DFT results

compound & system & method & remark & result \\
\hline
amorphous InZnO_x (In/Zn = 1/1) & H on metal at an O vacancy holding one H (charge +1) & r²SCAN & such values missed their lab check, which had only other elements; a learned potential made the glass; some sites aren't minima in HSE06; some sites include a lasting rearrangement of the glass & size of the quadrupole coupling C_Q of ²H (mean over 21 sites) 0.047 MHz; size of the quadrupole coupling C_Q of ²H (lowest of 21 sites) 0.025 MHz; size of the quadrupole coupling C_Q of ²H (highest of 21 sites) 0.071 MHz; scatter (1σ) of the size of the quadrupole coupling C_Q of ²H (over 21 sites) 0.012 MHz; size of the quadrupole coupling C_Q of ²H (mean over the 5 sites where it's bonded to 2 In) 0.051 MHz; size of the quadrupole coupling C_Q of ²H (mean over the 3 sites where it's bonded to 2 In and 1 Zn) 0.040 MHz \\
amorphous Ga-Zn oxide (Ga:Zn = 2:1) & hydroxyl's H at interstitial H (charge +1) & HSE06 on r²SCAN geometries & such values missed their lab check, which had only other elements; a learned potential made the glass; some sites include a lasting rearrangement of the glass & size of the quadrupole coupling C_Q of ²H (mean over 32 sites) 0.226 MHz; size of the quadrupole coupling C_Q of ²H (lowest of 32 sites) 0.105 MHz; size of the quadrupole coupling C_Q of ²H (highest of 32 sites) 0.295 MHz; scatter (1σ) of the size of the quadrupole coupling C_Q of ²H (over 32 sites) 0.050 MHz; size of the quadrupole coupling C_Q of ²H (mean over the 12 sites where its O is bonded to 2 Ga) 0.200 MHz; size of the quadrupole coupling C_Q of ²H (mean over the 10 sites where its O is bonded to 1 Ga and 1 Zn) 0.248 MHz \\
amorphous In-Ga-Zn-O (In:Ga:Zn = 1:2:1) & hydroxyl's H at interstitial H (charge -1; with two electrons trapped on metals) & LAK on r²SCAN geometries & such values missed their lab check, which had only other elements; a learned potential made the glass; some sites may ionize in a larger cell; most sites include a lasting rearrangement of the glass; most sites are probably less stable than at charge +1 & size of the quadrupole coupling C_Q of ²H (mean over 33 sites) 0.251 MHz; size of the quadrupole coupling C_Q of ²H (lowest of 33 sites) 0.146 MHz; size of the quadrupole coupling C_Q of ²H (highest of 33 sites) 0.303 MHz; scatter (1σ) of the size of the quadrupole coupling C_Q of ²H (over 33 sites) 0.047 MHz; size of the quadrupole coupling C_Q of ²H (mean over the 4 sites where its O is bonded to 2 Ga) 0.277 MHz; size of the quadrupole coupling C_Q of ²H (mean over the 5 sites where its O is bonded to 1 Ga and 1 Zn) 0.264 MHz \\
amorphous In-Ga-Zn oxide (In:Ga:Zn = 1:3:2) & hydroxyl's H at interstitial H (charge -1; with two electrons trapped on metals) & r²SCAN & such values missed their lab check, which had only other elements; a learned potential made the glass; some sites may ionize in a larger cell; some sites include a lasting rearrangement of the glass; most sites are probably less stable than at charge +1 & size of the quadrupole coupling C_Q of ²H (mean over 33 sites) 0.250 MHz; size of the quadrupole coupling C_Q of ²H (lowest of 33 sites) 0.106 MHz; size of the quadrupole coupling C_Q of ²H (highest of 33 sites) 0.302 MHz; scatter (1σ) of the size of the quadrupole coupling C_Q of ²H (over 33 sites) 0.048 MHz; size of the quadrupole coupling C_Q of ²H (mean over the 8 sites where its O is bonded to 1 Ga and 1 Zn) 0.270 MHz; size of the quadrupole coupling C_Q of ²H (mean over the 7 sites where its O is bonded to 1 In, 1 Ga and 1 Zn) 0.240 MHz \\
amorphous In-Ga-Zn-O (In:Ga:Zn = 4:1:1) & hydroxyl's H at interstitial H (charge -1; with two electrons trapped on metals) & LAK on r²SCAN geometries & such values missed their lab check, which had only other elements; a learned potential made the glass; some sites may ionize in a larger cell; some sites aren't minima in HSE06; most sites include a lasting rearrangement of the glass; most sites are probably less stable than at charge +1 & size of the quadrupole coupling C_Q of ²H (mean over 30 sites) 0.241 MHz; size of the quadrupole coupling C_Q of ²H (lowest of 30 sites) 0.134 MHz; size of the quadrupole coupling C_Q of ²H (highest of 30 sites) 0.299 MHz; scatter (1σ) of the size of the quadrupole coupling C_Q of ²H (over 30 sites) 0.049 MHz; size of the quadrupole coupling C_Q of ²H (mean over the 7 sites where its O is bonded to 2 In) 0.221 MHz; size of the quadrupole coupling C_Q of ²H (mean over the 7 sites where its O is bonded to 2 In and 1 Zn) 0.242 MHz \\
amorphous In-Ga-Zn-O (In:Ga:Zn = 1:1:4) & H on metal at an O vacancy holding two H (charge +2) & HSE06 on r²SCAN geometries & such values missed their lab check, which had only other elements; a learned potential made the glass; some sites aren't minima in HSE06 & size of the quadrupole coupling C_Q of ²H (mean over 6 sites) 0.052 MHz; size of the quadrupole coupling C_Q of ²H (lowest of 6 sites) 0.041 MHz; size of the quadrupole coupling C_Q of ²H (highest of 6 sites) 0.064 MHz; scatter (1σ) of the size of the quadrupole coupling C_Q of ²H (over 6 sites) 0.010 MHz \\
amorphous In₂O₃ & hydroxyl's H at interstitial H (charge -1; with two electrons trapped on metals) & LAK on r²SCAN geometries & such values missed their lab check, which had only other elements; a learned potential made the glass; most sites may ionize in a larger cell; some sites aren't minima in HSE06; most sites include a lasting rearrangement of the glass; most sites are probably less stable than at charge +1 & size of the quadrupole coupling C_Q of ²H (mean over 35 sites) 0.234 MHz; size of the quadrupole coupling C_Q of ²H (lowest of 35 sites) 0.134 MHz; size of the quadrupole coupling C_Q of ²H (highest of 35 sites) 0.304 MHz; scatter (1σ) of the size of the quadrupole coupling C_Q of ²H (over 35 sites) 0.050 MHz; size of the quadrupole coupling C_Q of ²H (mean over the 4 sites where its O is bonded to 2 In) 0.267 MHz; size of the quadrupole coupling C_Q of ²H (mean over the 30 sites where its O is bonded to 3 In) 0.230 MHz \\